DFT results

* SrInClBr2 in P21/m: WC (remark: doubtful: it includes the strain energy of another functional's geometry) E_f -1.71 eV per atom
* Na2Rh in Fm-3m: optPBE-vdW E_f 0.67 eV per atom
* ordered GaP0.5As0.25Sb0.25 in P3m1: LDA (remark: doubtful: it includes the strain energy of another functional's geometry) E_f -0.25 eV per atom
* HfRu3N4 in Pm-3m: r2SCAN+D3(BJ) E_f -0.07 eV per atom
* TaTi2W3 in Amm2: HSE06 E_f 0.01 eV per atom
* Ga6N5As in P31m: r2SCAN E_f -0.46 eV per atom
* Hf2TiS6 in C2/m: rev-vdW-DF2 (remark: doubtful: it includes the strain energy of another functional's geometry) E_f -1.71 eV per atom
* germanium dioxide in P21/c: MACE-MPA-0 (machine-learned potential) E_f -1.79 eV per atom; vs observed: GeO2 (phase not stated): formation enthalpy = -128.6 kcal/mol (298 K)
* In2Ga3As3Bi2 in R3m: N12 E_f -0.05 eV per atom
* Ta2SiP in P4mm: HSE06 E_f -0.54 eV per atom
* Hf2TiTaN in P4/mmm: r2SCAN E_f -0.77 eV per atom
* silver thioarsenate in I-42m: r2SCAN+SOC (remark: doubtful: it includes the strain energy of another functional's geometry) E_f -0.16 eV per atom
* Ti2RuCu in Fm-3m: BEEF-vdW E_f -0.35 eV per atom
* GeBi2Se4 in R3m: LDA (remark: doubtful: it includes the strain energy of another functional's geometry) E_f -0.28 eV per atom
* Se2O in C2: r2SCAN+D4 (remark: doubtful: it relaxed to a cell whose proportions differ from the given one's by over 8%) E_f -0.16 eV per atom
* Rb2GeSeTe in P21/m: vdW-DF-cx (remark: doubtful: it includes the strain energy of another functional's geometry) E_f -0.85 eV per atom
* LaSc2Br3At6 in Cm: r2SCAN+D3(BJ) E_f -1.61 eV per atom
* ordered MgSe0.5Te0.5 in R3m: SCAN (remark: doubtful: it includes the strain energy of another functional's geometry) E_f -1.19 eV per atom
* CsRb3Na4Se2Te2 in I4mm: LDA (remark: doubtful: it includes the strain energy of another functional's geometry) E_f -1.06 eV per atom
* Ag2CuSiTe4 in I-42m: r2SCAN+SOC (remark: doubtful: it includes the strain energy of another functional's geometry) E_f -0.09 eV per atom
* YAgSe2 in P212121: PBEsol E_f -1.21 eV per atom
* lithium aluminum telluride in P-3m1: SCAN+rVV10 E_f -0.70 eV per atom
* TiTaMo4 in Cmmm: HSE06 E_f -0.17 eV per atom
* AgCuZnGeS4 in I-4: PET-MAD-S 1.6 (machine-learned potential) E_f -0.53 eV per atom
* In5NP4 in R3m: SevenNet-0 (machine-learned potential) E_f -0.06 eV per atom
* YPtSn in P63mc: r2SCAN+SOC E_f -1.11 eV per atom
* ordered Ba0.875Sr0.125O in P-6m2: PBEsol E_f -2.64 eV per atom
* Nb4InC2Te in P-6m2: r2SCAN E_f -0.49 eV per atom
* Ti3Mg5 in Pmmm: TM E_f 0.16 eV per atom
* BaHBr2 in P2/m: PET-OMat-S (machine-learned potential) E_f -1.78 eV per atom
* TaSbO5 in P4/nmm: rMS-RPBEl (remark: doubtful: it includes the strain energy of another functional's geometry) E_f -1.74 eV per atom
* BaPd2Al3 in P6/mmm: HSE06 (remark: doubtful: it includes the strain energy of another functional's geometry) E_f -0.70 eV per atom